Formula & Symmetry & Theory & Remark & net spin moment [μB per atom] \\
\hline
Fe2PdZn & P4/mmm & DFT (PBE) & not the ground state & 0.00 \\
Mn$_{2}$PtNiSb$_{2}$ & P$\bar{6}$2m, #189 & DFT (PBEsol) & - & 1.20 \\